Calculated properties

* Pb2CdSnSe4 [R3m]: PET-MAD-S 1.6 (machine-learned potential) heat of formation -0.60 eV atom⁻¹
* bismuth sulfide [No. 56], +0.8% biaxial strain in the (001) plane: MACE-MPA-0 (machine-learned potential) E_strain 0.566 meV atom⁻¹, direction-averaged in-plane stress σ_ip (positive for tension) 0.373 GPa
* HgPbS2 (mercury lead sulfide) [No. 115]: PBEsol (remark: without LO-TO splitting) highest Γ-point phonon frequency 251 1/cm
* wurtzite CdSe [P63mc]: PBE0-1/3 theoretical bandgap 2.72 eV [observed: band gap 1.7 eV (bulk)]
* Li2TcF6 (lithium technetium fluoride) [No. 164]: WC volume 17.0 Å3/atom
* kravtsovite (Ag2PdS): MACE-MPA-0 (machine-learned potential) heat of formation -0.12 eV atom⁻¹
* Y2Ni5Si2 (yttrium nickel silicide) [No. 123]: SevenNet-l3i5 (machine-learned potential) volume 14.9 Å3/atom
* MgCd2Zn2O5 (magnesium cadmium zinc oxide) [No. 119], +1.6% biaxial strain in the (001) plane: PBEsol strong-absorption onset (α = 10 μm⁻¹) 2.159 eV, reflectance (589 nm) 14.36 %, refractive index n (λ = 589 nm) 2.092, k at 589 nm 0.460, refractive index n (λ = 193 nm) 1.987, k at 193 nm 0.641
* Ag3Ge (silver germanide) [No. 194]: AM05 theoretical bandgap 0.00 eV
* Ti3Ag3Ni2 intermetallic [No. 166]: SevenNet-l3i5 (machine-learned potential) heat of formation 0.08 eV atom⁻¹
* Ni2In-type calcium hydride [No. 194], started as P63/mmc: LDA strong-absorption onset (α = 10 μm⁻¹) 2.216 eV, reflectance (589 nm) 25.15 %, refractive index n (λ = 589 nm) 2.966, k at 589 nm 0.348, refractive index n (λ = 193 nm) 1.078, k at 193 nm 1.478
* Mo4GeC2P [P-6m2]: r²SCAN electronic density of states near the Fermi level (within about 0.2 eV) 0.615 states/eV per atom
* Ta3W2Mo3 intermetallic [No. 47], +2% biaxial strain in the (001) plane, other dimensions held: EAM (force field) E_strain 21.84 meV atom⁻¹, direction-averaged in-plane stress σ_ip (positive for tension) 10.11 GPa
* SrAg4Sn [F-43m]: r²SCAN polycrystalline Poisson's ratio ν (Hill average) 0.312, speed of sound (longitudinal, polycrystalline) 3.669 km/s, isotropic aggregate V_S 1.916 km/s, θ_D^el 229.5 K
* TiNi3 [Pmmn], at 15 GPa: LAK (remark: doubtful: the average over energy may be far from the value at the Fermi level itself, and can even change the other way) electronic density of states near the Fermi level (within about 0.2 eV) 0.409 states/eV per atom
* Ta3Ru4Zn [R-3m], on the lattice of V3Ru4Zn: PET-OMat-S (machine-learned potential) bulk modulus B 411 GPa